Calculated properties

When HgPb2S5Sn2 (Cm) (+1.5% (010) biaxial strain) is calculated with DFT (PBEsol), the elastic strain energy is 3.536 meV atom⁻¹ and the mean in-plane stress (negative in compression) is 1.487 GPa.
We ran DFT (PBEsol) on AlBN2 (P-4m2) (-0.75% (110) biaxial strain) and found that its elastic strain energy is 1.368 meV atom⁻¹ and its mean in-plane stress (negative in compression) is -3.503 GPa.
When Cl6CsSb (R-3) (-2.4% (0001) biaxial strain) is calculated with PET-OMat-S (machine-learned potential), the elastic strain energy is 0.999 meV atom⁻¹ and the mean in-plane stress (negative in compression) is -0.208 GPa.
We ran PET-OMat-S (machine-learned potential) on Hf2PdW (P4/mmm) (under uniaxial strain of +4.5% in the [110] direction) and found that its elastic strain energy is 18.01 meV atom⁻¹ and its axial stress under uniaxial loading (tensile positive) is 7.080 GPa.